{"formula": "the aqueous cleavage of the Si-Si bond of SiH3-SiH3 (a cluster model of silicon) by HF2⁻", "case": "2 further explicit waters, etchant at 1 mol/L, associative path", "xc": "PBE0-D3(BJ)/SMD//B3LYP-D4", "remark": "this method missed its lab check; no saddle was found, so a constrained structure stands in for it", "ΔG(TS2, Si–Si cleavage) vs. separated reactants at 25 °C [kJ/mol]": 99.9}
{"formula": "HF-induced Si-Br cleavage in Si(SiH3)3-Br (halogen-etched Si cluster model, aqueous)", "case": "with 3 extra explicit water molecules and 1 M etchant, via an associative route", "xc": "PBE0-D3(BJ)/SMD//B3LYP-D4", "remark": "this method missed its lab check; no saddle was found, so a constrained structure stands in for it", "Gibbs free energy change ΔG on going from the separated reactants to the second TS (Si–Br scission) at 25 °C [kJ/mol]": 7.2}
{"formula": "Si-N bond breaking by HF(aq) plus H3O⁺(aq) in SiCN modeled as a SiF3-N(CH3)SiH3 cluster", "case": "3 more waters included explicitly, 1 mol dm⁻³ etchant with its components already associated, proceeds associatively", "xc": "LC-ωPBE-D3(BJ)/SMD//B3LYP-D4", "remark": "this method missed its lab check; in ωB97M-V/SMD it lies below a neighboring minimum, so is no barrier from that side", "ΔG‡(TS2, H transfer) measured from the separated reactants at 25 °C [kJ/mol]": 28.0}
{"formula": "the aqueous cleavage of the Si-O bond of Si(OH)2-O in the ring Si(OH)2O(SiH2O) (a cluster model of strained SiO2) by HF with H3PO4", "case": "3 further explicit waters, etchant at 1 mol/L, its parts already together, associative path", "xc": "PBE0-D3(BJ)/SMD//B3LYP-D4", "remark": "this method missed its lab check; in ωB97M-V/SMD it lies below a neighboring minimum, so is no barrier from that side", "Gibbs energy of the Si–O cleavage/H-transfer transition state TS2 at 25 °C relative to the reactants at infinite separation [kJ/mol]": -27.1}
{"formula": "Ge–O bond cleavage in Ge(OH)-OGeOH (a cluster model of GeO) by H3PO4 in aqueous solution", "case": "with 3 extra explicit water molecules and 1 M etchant, via an associative route", "xc": "PBE0-D3(BJ)/SMD//B3LYP-D4", "remark": "this method missed its lab check; in ωB97M-V/SMD it lies below a neighboring minimum, so is no barrier from that side", "ΔG‡(TS2, H transfer) measured from the separated reactants at 25 °C [kJ/mol]": -27.2}
{"formula": "the aqueous cleavage of the Y-O bond of Y(OH)F(H2O)-OY(OH)2(H2O) (a cluster model of Y2O3) by F⁻", "case": "3 further explicit waters, etchant at 1 mol/L, a path on which the metal first binds the new group", "xc": "ωB97M-V/C-PCM//B3LYP-D4", "remark": "this method missed its lab check; in ωB97M-V/SMD it lies below a neighboring minimum, so is no barrier from that side; includes the metal's uptake of water; the metal may hold too few waters; forms with a further bridge, which can be much lower, were left out", "Gibbs energy of the Y–O cleavage/H-transfer transition state TS2 at 25 °C relative to the reactants at infinite separation [kJ/mol]": -132.0}
{"formula": "aqueous-phase reaction of F⁻ with SiH(SiH3)2-SiH3 (Si cluster model) that breaks the Si-Si bond", "case": "no added explicit waters, c(etchant) = 1 mol dm⁻³, via an associative pathway", "xc": "DLPNO-CCSD(T)/CBS//B3LYP-D4 plus ωB97M-V/SMD solvation", "remark": "this method missed its lab check; no saddle was found, so a constrained structure stands in for it; with so few waters the separated reactants lie too high, so the etchant seems too reactive", "ΔG(TS2, Si–Si cleavage) vs. separated reactants at 25 °C [kJ/mol]": 43.5}
{"formula": "the aqueous cleavage of the Hf-O bond of Hf(OH)3-OHf(OH)3 (a cluster model of HfO2) by H3PO4", "case": "4 further explicit waters, etchant at 1 mol/L, a path on which the metal first binds the new group", "xc": "ωB97M-V/C-PCM//B3LYP-D4", "remark": "this method missed its lab check; in ωB97M-V/SMD it lies below a neighboring minimum, so is no barrier from that side; includes the metal's uptake of water; the metal may hold too few waters; forms with a further bridge, which can be much lower, were left out", "ΔG‡(TS2, H transfer) measured from the separated reactants at 25 °C [kJ/mol]": -167.5}
{"formula": "aqueous cleavage of the Si-O bond of Si(OH)2-O in the ring Si(OH)2O(SiH2O)4 (a cluster model of SiO2) by HF2⁻ with NH4⁺", "case": "3 more waters included explicitly, 1 mol dm⁻³ etchant with its components already associated, proceeds associatively", "xc": "ωB97M-V/C-PCM//B3LYP-D4", "remark": "this method missed its lab check; in ωB97M-V/SMD it lies below a neighboring minimum, so is no barrier from that side", "ΔG‡(TS2, H transfer) measured from the separated reactants at 25 °C [kJ/mol]": 34.2}
{"formula": "aqueous cleavage of the Si-O bond of Si(OH)2-O in the ring Si(OH)2O(SiH2O)3 (a cluster model of SiO2) by HF with H3PO4", "case": "3 more waters included explicitly, 1 mol dm⁻³ etchant with its components already associated, proceeds associatively", "xc": "LC-ωPBE-D3(BJ)/SMD//B3LYP-D4", "remark": "this method missed its lab check; in ωB97M-V/SMD it lies below a neighboring minimum, so is no barrier from that side", "Gibbs energy of the Si–O cleavage/H-transfer transition state TS2 at 25 °C relative to the reactants at infinite separation [kJ/mol]": 41.0}
{"formula": "the aqueous cleavage of the Si-O bond of Si(CF3)(OH)2-OSiH3 (a cluster model of a low-k film or a silane's monolayer) by HF2⁻", "case": "3 further explicit waters, etchant at 1 mol/L, associative path", "xc": "ωB97M-V/C-PCM//B3LYP-D4", "remark": "this method missed its lab check; in ωB97M-V/SMD it lies below a neighboring minimum, so is no barrier from that side; the vibrations don't confirm a saddle", "ΔG‡(TS2, H transfer) measured from the separated reactants at 25 °C [kJ/mol]": 8.0}
{"formula": "the aqueous cleavage of the Si-C bond of Si(OH)3-CH3 (a cluster model of a low-k organosilicate) by acid hydrolysis with H3O⁺", "case": "4 further explicit waters, etchant at 1 mol/L, dissociative path", "xc": "PBE0-D3(BJ)/SMD//B3LYP-D4", "remark": "this method missed its lab check; in ωB97M-V/SMD it lies below a neighboring minimum, so is no barrier from that side; probably too high, as the hydronium must stay beside the bond", "ΔG‡(TS2, H transfer) measured from the separated reactants at 25 °C [kJ/mol]": 119.9}